DFT results

Within AM05, Sr2ScNbO6 (P4/mbm) (remark: doubtful: it includes the strain energy of another functional's geometry) is found to have an energy relative to the I4/m order of 52.04 meV/atom.